Computed values

formula; space group; system; method; work function [eV]
orthorhombic TiV6Mo5(010) surface; Cmmm, #65; 19.4 Å slab; HSEsol; 4.88
tetragonal LaFeCoB2(100) surface; I-4m2, #119; 5.4 Å slab; r2SCAN meta-GGA; 3.85